At the DFT (PBEsol) level, the (11-20) facet of hcp Ni (slab thickness = 3.7 Å) shows an E_vac − EF of 4.56 eV. Experiment gives Ni (Fm-3m) a work function of 5.03 eV (Richardson plot, bulk metal, thermionic emission). At the DFT (PBEsol) level, the (110) facet of Hf2 Rh1 Ru1 in Fm-3m, #225 (slab thickness = 6.8 Å) shows an E_vac − EF of 4.30 eV. According to rev-vdW-DF2, the (10-10) surface of Mg2Sc3Pd4 in P-3m1 (7.9 Å film) has an E_vac − EF of 3.60 eV. At the rVV10 level, a sheet of B2 F2 O3 Sn1 in P31m, #157 (number of layers: 2) (remark: doubtful) shows an E_vac − EF of 10.40 eV. At the DFT (r2SCAN) level, the (110) facet of Cu1 Fe2 Zr3 in P4/mmm, #123 (slab thickness = 4.4 Å) shows an E_vac − EF of 3.76 eV. At the DFT (r2SCAN) level, the (001) surface of Zr2N in I41/amd (4.8 Å film) shows an E_vac − EF of 2.90 eV. At the DFT (PBEsol) level, the (010) surface of HfTa5Mn6 in Cmmm (6.5 Å film) shows an E_vac − EF of 4.80 eV. According to HSE03, the (10-10) facet of Cd1 Cu1 Gd1 in P-62m, #189 (slab thickness = 12.8 Å) has an E_vac − EF of 3.17 eV. According to hybrid DFT (HSE06), the (100) surface of TaNb6Ru7 in C2/m (9.2 Å film) has an E_vac − EF of 4.11 eV. At the DFT-LDA level, the (11-20) facet of C2 Nb3 P2 Ti1 in P3m1, #156 (slab thickness = 4.9 Å) shows an E_vac − EF of 4.33 eV. At the hybrid DFT (HSE06) level, the (100) facet of Al4 Ir3 Rh1 in I4/mmm, #139 (slab thickness = 8.4 Å) shows an E_vac − EF of 5.15 eV. At the DFT (PBEsol) level, the (110) facet of Au3 Ti1 Zn2 in P4/mmm, #123 (slab thickness = 10.8 Å) shows an E_vac − EF of 4.62 eV.